cyclo[CH$_2$CH$_2$CHCHCH]* on Cu(111)
functional: rev-vdW-DF2
net Bader charge on the adsorbate: -0.19 e
work function change on adsorption (one adsorbate per 0.9 nm²): -0.86 eV
highest harmonic wavenumber of the adsorbate: 3099 cm-1

Rh(cyclo[CCHCHCHCH]) adsorbed on Si-terminated MnP-type RhSi(011) (axes b < a < c)
functional: rev-vdW-DF2
net Bader charge on the adsorbate: -0.86 e
work function change on adsorption (one adsorbate per 1.58 nm²): -0.42 eV
highest harmonic wavenumber of the adsorbate: 3155 cm-1

Ti(OiPr)4 adsorbed on bare Ir(111), coverage 0.63 per nm², intact
functional: r2SCAN+rVV10
net Bader charge on the adsorbate: 0.13 e
work function change on adsorption: -1.90 eV

BCl$_3$ over Mo(110) half covered by a (2×1) O adlayer in threefold hollows, undissociated, 0.89 molecules/nm²
functional: r2SCAN+rVV10
remark: at best metastable, as a reacted form is lower in r2SCAN+rVV10
net Bader charge on the adsorbate: 0.00 e
work function change on adsorption: -0.21 eV

NH$_2$NH on the (111) surface of rhodium precovered with 4.0 NH species per nm², surface cell area 1.01 nm²
functional: rev-vdW-DF2
net Bader charge on the adsorbate: -0.19 e
work function change on adsorption: -0.91 eV
highest harmonic wavenumber of the adsorbate: 3366 cm-1

Ti(C2H5)Cl3 adsorbed on Al-terminated γ-TiAl(110)
functional: rev-vdW-DF2
net Bader charge on the adsorbate: -1.77 e
work function change on adsorption (one adsorbate per 1.37 nm²): 0.17 eV
highest harmonic wavenumber of the adsorbate: 3002 cm-1

Al(hfac) adsorbed on Al-terminated θ-CuAl2(001), hfac: hexafluoroacetylacetonate
functional: rev-vdW-DF2
net Bader charge on the adsorbate: -1.69 e
work function change on adsorption (one adsorbate per 1.83 nm²): 0.24 eV
highest harmonic wavenumber of the adsorbate: 3106 cm-1

CNH2 adsorbed on Si-terminated tetragonal MoSi2(112)
functional: rev-vdW-DF2
net Bader charge on the adsorbate: -1.37 e
work function change on adsorption (one adsorbate per 1.24 nm²): -0.40 eV
highest harmonic wavenumber of the adsorbate: 3509 cm-1